formula & case & method & remark & log10 γ (reaction probability per gas-phase collision with the surface, no blocking by the layer, 300 °C) \\
\hline
adsorbed CH3CH2OH → adsorbed CH3CH2O + adsorbed H on Ru(0001) bearing 1.9 adsorbed chd per nm² & 1.59 nm² cell, chd: 1,3-cyclohexadiene & harmonic transition-state theory on rev-vdW-DF2 & this method missed its lab check on clean surfaces' barriers; any barrier to entering the layer is left out & -1.4 \\
HI* dissociation into H* and I* on C6H6-covered Mo(110) (C6H6 coverage 1.7 nm⁻²) & surface cell area 1.75 nm² & harmonic transition-state theory on RPBE//rev-vdW-DF2 & any barrier to entering the layer is left out & -0.8 \\